| Compound | Symmetry | Method | Result |
|---|---|---|---|
| Eu5Re2O12 | C2/m | r2SCAN meta-GGA | Eu 5d partial density of states at the Fermi level per eV per Eu atom 0.038; Eu 4f partial density of states at the Fermi level per eV per Eu atom 2.36; Re 5d partial density of states at the Fermi level per eV per Re atom 0.18; O 2p partial density of states at the Fermi level per eV per O atom 0.063 |
| F6O2Rh | P-1 | r2SCAN+rVV10 | Rh 4d partial density of states at the Fermi level per eV per Rh atom 0.87; O 2p partial density of states at the Fermi level per eV per O atom 0.37; F 2p partial density of states at the Fermi level per eV per F atom 0.14 |
| Sr2Ca | Cm | r2SCAN meta-GGA | Sr 4d partial density of states at the Fermi level per eV per Sr atom 0.31; Ca 3d partial density of states at the Fermi level per eV per Ca atom 0.20 |
| AuCePb | P63/mmc | r2SCAN meta-GGA | Ce 5d partial density of states at the Fermi level per eV per Ce atom 0.51; Ce 4f partial density of states at the Fermi level per eV per Ce atom 0.20; Au 5d partial density of states at the Fermi level per eV per Au atom 0.056; Pb 6s partial density of states at the Fermi level per eV per Pb atom 0.015; Pb 6p partial density of states at the Fermi level per eV per Pb atom 0.15 |
| SbTi6Zn | Pm-3 | r2SCAN meta-GGA | Ti 3d partial density of states at the Fermi level per eV per Ti atom 1.10; Zn 3d partial density of states at the Fermi level per eV per Zn atom 0.023; Sb 5s partial density of states at the Fermi level per eV per Sb atom 0.019; Sb 5p partial density of states at the Fermi level per eV per Sb atom 0.13 |
| Ba2NiGa | R3m | r2SCAN+rVV10 | Ba 5d partial density of states at the Fermi level per eV per Ba atom 0.74; Ni 3d partial density of states at the Fermi level per eV per Ni atom 0.64; Ga 4s partial density of states at the Fermi level per eV per Ga atom 0.046; Ga 4p partial density of states at the Fermi level per eV per Ga atom 0.88 |
| As2AuPu | P4/nmm | r2SCAN meta-GGA | Pu 6d partial density of states at the Fermi level per eV per Pu atom 0.077; Pu 5f partial density of states at the Fermi level per eV per Pu atom 0.79; Au 5d partial density of states at the Fermi level per eV per Au atom 0.019; As 4s partial density of states at the Fermi level per eV per As atom 0.013; As 4p partial density of states at the Fermi level per eV per As atom 0.14 |
| Al3ScY5 | P-62m | r2SCAN meta-GGA | Y 4d partial density of states at the Fermi level per eV per Y atom 0.74; Sc 3d partial density of states at the Fermi level per eV per Sc atom 0.84; Al 3p partial density of states at the Fermi level per eV per Al atom 0.20 |